HSE06@PBE run on WMoS4, sheet finished: calculated minimum direct energy gap = 2.281 eV
r2SCAN meta-GGA run on antifluorite Li₂Se in Fm3̄m, cubic, (110) biaxial strain, ε = +0.5% finished: calculated minimum direct energy gap = 3.980 eV